According to r²SCAN+rVV10, C21H15BrO (Cc) has an unsigned quadrupole coupling constant (QCC) of Br of 542 MHz and a highest nuclear quadrupole resonance frequency of bromine of 271 MHz. According to r²SCAN+rVV10, Sc1 Te5 (Cmcm) has a Re εr at 633 nm wavelength of -2.3 and an imaginary dielectric function ε2(633 nm) of 7.6.